Simulation summary

[RPBE] ordered Hf₀.₅Ti₀.₅N(101̄0) surface (space group P3̄m1), 5.3 Å thick layer: work function = 3.43 eV
[GGA-PBEsol] tantalum arsenide (Ta₅As₄) (space group I4/m), (110) facet, 6.9 Å thick layer: mean NN distance = 2.619 Å, film thickness (nucleus to nucleus) = 4.660 Å, shortest interatomic distance = 2.600 Å
[GGA-PBEsol] tantalum niobium carbide (TaNbC) (space group P3m1), (112̄0) facet, 7.8 Å thick layer: surface energy per unit area = 3.54 J m-2
[r2SCAN meta-GGA] sodium zirconium fluoride (Na₃ZrF₈) (space group Cmcm), neutral zirconium on the sodium site (ZrNa) (site 2 of 2), periodic cell with 24 atoms: M_tot per cell = 1 Bohr magnetons, largest local magnetic moment (spin contribution) = 0.659 Bohr magnetons
[r2SCAN meta-GGA] potassium mercury phosphide (K₄HgP₂) (space group R3̄m), (112̄0) facet, 14.0 Å thick layer: E_vac − E_VBM = 2.82 eV
[r²SCAN+D4] In₃AsSb₂ (space group Cm), silicon incorporated on the antimony sublattice (SiSb), biaxial ε∥ = +2.25% on (001), doping level 1/10 (remark: doubtful: it includes the strain energy of another functional's geometry): substitutional energy = 1.31 eV
[r2SCAN meta-GGA] ordered AlAs₀.₇₅Sb₀.₂₅(010) surface (space group Cm), 4.1 Å thick layer: E_vac − E_VBM = 5.78 eV
[PBE+D3] rock-salt sodium bromide(001) surface (space group Fm3̄m), 5.9 Å thick layer (remark: doubtful: it includes the strain energy of another functional's geometry): surface energy per unit area = 0.26 J m-2 [observed: surface energy 0.178 J/m² ((001) face, extrapolated to 0 K, cleavage or contact angle)]